| crystal | symmetry | case | theory | remark | result |
|---|---|---|---|---|---|
| SnMnMg | P4/nmm | In substituting for Sn, 1-in-8 replacement | r2SCAN meta-GGA | - | lattice parameter a 4.305 Å; length of lattice vector c 6.872 Å; ⟨dNN⟩ (dopant site, 9-fold coordination) 2.919 Å; change in cell volume per atom 0.161 % |
| GaMn4Ge | Cmcm | - | GGA-PBEsol | - | net magnetization 1.17 μ_B/atom |
| CuZr2Si4 (001) | Cmcm | 3.7 Å thin film | GGA-PBEsol | - | electronic DOS in a window of about ±0.2 eV centered on the Fermi energy 0.562 states/eV per atom |
| TaMnCa2O6 | P2_1/m | - | r2SCAN meta-GGA | - | net magnetization 0.40 μ_B/atom |
| NiPtFe2N | P4/mmm | Co substituting for Ni, 1-in-6 replacement | MACE-MPA-0 (machine-learned potential) | - | ΔE_sub -0.04 eV |
| CrCu2S4 | I-42m | 2D form, 1L nanosheet | r²SCAN+rVV10 | - | E_vac − E_CBM 5.11 eV |
| Sn2AgPd2 | P-3m1 | - | PET-OMat-S (machine-learned potential) | without LO-TO splitting | maximum zone-center phonon frequency (no LO-TO splitting) 176 cm-1 |
| V2Hf2SiGe | Cmcm | - | MACE-MPA-0 (machine-learned potential) | - | formation enthalpy -0.65 eV per atom |
| AuK5P2 | P6_3/mmc | Rb substituting for K (next to 7 K and 4 P), 1-in-30 replacement | r²SCAN+D3(BJ) | - | ΔE_sub 0.05 eV |
| PdGeTe | P2_13 | neutral antisite Pd on the Ge sublattice, 24-atom host supercell, chemical potentials taken from the elemental phases | OFR2 | doubtful: it includes the strain energy of another functional's geometry | formation energy E_f 1.06 eV |
| Cu8HgMgP4 | C2/m | - | r2SCAN meta-GGA | doubtful: it includes the strain energy of another functional's geometry | formation enthalpy -0.05 eV per atom |
| Ba4C4BrCl | C2 | - | HSE06 hybrid DFT | - | calculated band gap 0.00 eV |
| MoZr2Mg (110) | P4/mmm | 7.2 Å thin film | HSE12s | doubtful: it includes the strain energy of another functional's geometry | surface energy γ 1.83 J m⁻² |
| Zr3MgC2 | P6_3/mmc | B substituting for C, 1-in-12 replacement | GGA-PBEsol | - | electronic DOS in a window of about ±0.4 eV centered on the Fermi energy 0.580 states/eV per atom |
| Al3Ca2Si4 | P2_1 | La substituting for Ca (site 1 of 2), 1-in-8 replacement | HSE06 hybrid DFT | - | ΔE_sub -0.82 eV |
| LaCuO3 | Pbcm | - | GGA-PBEsol | - | bulk modulus B0 126 GPa |
| Zr3YC2S2 | P3m1 | - | GGA-PBEsol | - | electronic DOS in a window of about ±0.2 eV centered on the Fermi energy 0.374 states/eV per atom; GH 112.4 GPa; Hill Young's modulus EH 273.5 GPa; C11 290.5 GPa; C12 85.39 GPa; C13 96.22 GPa |
| ordered InP0.75As0.25 (11-20) | R3m | 4.2 Å thin film | MACE-MPA-0+D3(BJ) (machine-learned potential) | - | surface energy γ 0.65 J m⁻² |
| ZrPd5In4 | P4/mmm | (101) surface, 13.0 Å film | HSE06 hybrid DFT | - | electronic DOS in a window of about ±0.2 eV centered on the Fermi energy 0.359 states/eV per atom |
| SrRuPF | P4/nmm | (100) surface, 10.0 Å film | HSE06 hybrid DFT | - | calculated band gap 0.00 eV |
| Sn2ZrHf3S4Se8 | Cm | - | rev-vdW-DF2 | - | formation enthalpy -1.10 eV per atom |
| Si6CSn5 | C2 | - | r2SCAN meta-GGA | - | density ρ 4.579 g/cm3; mean NN distance 2.310 Å; lattice parameter a 12.70 Å; b-axis lattice constant 5.718 Å; length of lattice vector c 8.131 Å; ∠(a, c) of the conventional cell 108.0 deg |
| In5Sr (100) | Cmmm | 4.7 Å thin film | HSE06 hybrid DFT | - | calculated band gap 0.00 eV |
| Al9NiMo2 | P1 | - | HSE12s | - | electronic DOS in a window of about ±0.4 eV centered on the Fermi energy 0.379 states/eV per atom |